| Crystal | Case | Method | Remark | Reaction energy for separately adsorbed reactants and products [eV] |
|---|---|---|---|---|
| bond-breaking step CH3OH* → CH3* + OH* on Rh(211) with a pre-adsorbed (EtCp) layer of 1.7 nm⁻² | supercell area of 1.78 nm² | RPBE//rev-vdW-DF2 | not checked against measurements | -0.89 |